Simulation summary

Q: What does DFT-PBEsol give for a neutral Ni vacancy in Co$_5$Ni [P$\bar{6}$2m, #189] (36-atom cell, Ni-rich)?
A: The formation energy is 2.09 eV.

Task: estimate the PET-MAD-S 1.6 (machine-learned potential) result for a neutral P vacancy (site 1 of 2) in Ga3PAsSb [P1] (24-atom cell, from the pure elements).
Answer: formation energy 3.60 eV

Task: estimate the r2SCAN+rVV10 result for a neutral Ac vacancy (6-fold site) in Ac$_4$CoCl$_5$ [C2/m, #12] (30-atom cell, from the pure elements) (remark: doubtful: it includes the strain energy of another functional's geometry).
Answer: formation energy 3.34 eV

Task: estimate the DFT (LDA) result for a neutral O interstitial in Sc$_4$As$_3$Se [Pm$\bar{3}$m, #221] (32-atom cell, from the pure elements) (remark: doubtful: it includes the strain energy of another functional's geometry).
Answer: formation energy -3.03 eV

Q: What does r2SCAN+D3(BJ)-ATM give for a neutral Cl vacancy (1-fold site) in OsCl4 [Cmmm] (30-atom cell, Os-rich)?
A: The formation energy is 1.53 eV.

Q: What does r2SCAN+SOC give for a neutral Tl vacancy (8-fold site) in Pd3Tl2Se2 [R-3m] (28-atom cell, from the pure elements) (remark: doubtful: it includes the strain energy of another functional's geometry)?
A: The formation energy is 1.47 eV.

Task: estimate the MACE-MPA-0 (machine-learned potential) result for a neutral Hf vacancy (next to 5 Bi, 3 Hf and 1 Ti) in Hf3TiBi4 [Pmmn] (32-atom cell, from the pure elements) (remark: doubtful: it includes the strain energy of another functional's geometry).
Answer: formation energy 1.89 eV

Task: estimate the DFT-HSE06 result for a neutral Te vacancy (site 2 of 3) in HgZn$_5$Te$_6$ [P$\bar{4}$m2, #115] (24-atom cell, from the pure elements) (remark: doubtful: it includes the strain energy of another functional's geometry).
Answer: formation energy 2.96 eV

Q: What does DFT-HSE06 give for neutral interstitial Nb in NbMnAu$_2$ [P4/mmm, #123] (32-atom cell, from the pure elements) (remark: doubtful: it includes the strain energy of another functional's geometry)?
A: The formation energy is 7.23 eV.

Q: What does mBEEF give for neutral antisite Ti on the Nb sublattice in Ti$_5$NbC$_3$N$_3$ [P3m1, #156] (48-atom cell, from the pure elements) (remark: doubtful: it includes the strain energy of another functional's geometry)?
A: The formation energy is -1.27 eV.

Q: What does DFT-r2SCAN give for a neutral S vacancy (next to 2 Cd and 2 Ga) in AgCd$_2$GaS$_2$Se$_2$ [Pm, #6] (32-atom cell, from the pure elements)?
A: The formation energy is 3.37 eV.

Q: What does AM05 give for neutral antisite W on the Mn sublattice (8-fold site) in Ti$_2$WMn$_3$ [P4/mmm, #123] (24-atom cell, from the pure elements) (remark: doubtful: it includes the strain energy of another functional's geometry)?
A: The formation energy is 1.09 eV.

Q: What does r2SCAN+D4 give for a neutral Zn vacancy (site 2 of 3) in CdZn$_5$O$_6$ [C222, #21] (24-atom cell, from the pure elements) (remark: doubtful: it includes the strain energy of another functional's geometry)?
A: The formation energy is 6.04 eV.

Q: What does r2SCAN+D3(BJ) give for neutral interstitial N in ScIn$_6$GaN$_8$ [Pm, #6] (32-atom cell, from the pure elements) (remark: doubtful: it includes the strain energy of another functional's geometry)?
A: The formation energy is 1.76 eV.

Task: estimate the r2SCAN+D4 result for a neutral Cu vacancy (2-fold site) in Cu4In3AlO8 [C2/m] (32-atom cell, from the pure elements) (remark: doubtful: it includes the strain energy of another functional's geometry).
Answer: formation energy 1.34 eV

Task: estimate the r2SCAN+SOC result for a neutral La interstitial in La2Co2Si [R-3m] (35-atom cell, from the pure elements) (remark: doubtful: it includes the strain energy of another functional's geometry).
Answer: formation energy 1.02 eV

Q: What does DFT-r2SCAN give for a neutral Se vacancy (site 3 of 4) in Cd$_5$ZnSe$_4$Te$_2$ [Cm, #8] (36-atom cell, from the pure elements)?
A: The formation energy is 3.06 eV.

Q: What does OFR2 give for a neutral Si vacancy (next to 9 Si, 1 Ti, 2 W and 2 Zr) in ZrTiW$_2$Si$_8$ [C222, #21] (24-atom cell, from the pure elements) (remark: doubtful: it includes the strain energy of another functional's geometry)?
A: The formation energy is 1.46 eV.

Q: What does SOGGA give for a neutral Pd-on-Se antisite in 1T-PdSe2 [P-3m1] (27-atom cell, Se-rich) (remark: doubtful: it includes the strain energy of another functional's geometry)?
A: The formation energy is 1.87 eV.

Q: What does DFT-r2SCAN give for a neutral Ge vacancy (site 2 of 2) in strontium digermanide [R$\bar{3}$m, #166] (24-atom cell, Ge-rich) (remark: doubtful)?
A: The formation energy is 1.18 eV.

Task: estimate the DFT-PBEsol result for a neutral V vacancy in TiVInC [P-3m1] (32-atom cell, from the pure elements).
Answer: formation energy 3.34 eV

Q: What does WC give for neutral antisite Pd on the Al sublattice in PdNi$_3$Ga$_3$Al [R3, #146] (32-atom cell, from the pure elements) (remark: doubtful: it includes the strain energy of another functional's geometry)?
A: The formation energy is 1.67 eV.

Task: estimate the DFT-r2SCAN result for neutral antisite Pt on the S sublattice in La$_6$PtSe$_3$S$_2$ [P$\bar{1}$, #2] (36-atom cell, from the pure elements).
Answer: formation energy 2.70 eV

Task: estimate the PET-OMAD-S (machine-learned potential) result for a neutral H interstitial in HfTi$_3$C$_2$ [P6$_3$/mmc, #194] (48-atom cell, from the pure elements).
Answer: formation energy -0.94 eV

Q: What does r2SCAN+rVV10 give for a neutral O interstitial in SrNbO3 [I4/mcm] (30-atom cell, from the pure elements)?
A: The formation energy is -2.92 eV.

Q: What does TM give for a neutral W-on-Ga antisite in WGa4 [Im-3m] (25-atom cell, W-rich) (remark: doubtful: it includes the strain energy of another functional's geometry)?
A: The formation energy is 4.61 eV.

Q: What does DFT-PBEsol give for a neutral O interstitial in In$_2$Al$_3$P$_2$Sb$_3$ [Cm, #8] (30-atom cell, from the pure elements)?
A: The formation energy is -3.07 eV.

Q: What does BEEF-vdW give for a neutral H interstitial in In$_5$GaTeSe$_5$ [P3m1, #156] (36-atom cell, from the pure elements) (remark: doubtful: it includes the strain energy of another functional's geometry)?
A: The formation energy is 1.93 eV.

Task: estimate the SCAN+rVV10 result for a neutral As vacancy (site 4 of 4) in GaAl6As7 [I-4m2] (28-atom cell, from the pure elements) (remark: doubtful: it includes the strain energy of another functional's geometry).
Answer: formation energy 4.23 eV

Task: estimate the r2SCAN+SOC result for a neutral Hf vacancy in HfAlC2 [P4/mmm] (32-atom cell, from the pure elements).
Answer: formation energy 8.63 eV

Q: What does DFT-PBEsol give for a neutral Ir vacancy (8-fold site) in La3Ir3Ga2 [P21/m] (32-atom cell, from the pure elements)?
A: The formation energy is 1.23 eV.

Task: estimate the OFR2 result for a neutral Nb vacancy (site 5 of 5) in TaNb14Sb [P4/mmm] (32-atom cell, from the pure elements) (remark: doubtful: it includes the strain energy of another functional's geometry).
Answer: formation energy 2.73 eV